Calculated properties

compound  symmetry  system  functional  remark  Ω<sub>rel</sub> for q = -2 with E<sub>F</sub> at the valence-band maximum [Å^3]  relaxation volume for q = -2, E<sub>F</sub> at the CBM [Å^3]  rate of change of the formation energy with equibiaxial tensile strain in (001), charge -2, Fermi level at the top of the valence band [meV/%]  dE_f/dε (uniaxial stress ∥ [100], tensile ε > 0, q = -2, E<sub>F</sub> = E<sub>VBM</sub>) [meV/%]
polar orthorhombic hafnium(IV) oxide  Pca2<sub>1</sub>, orthorhombic  La<sub>Hf</sub>-F<sub>O</sub> complex, most stable geometry for each charge state  r²SCAN  not checked against measurements  16.7  13.1  -204  -48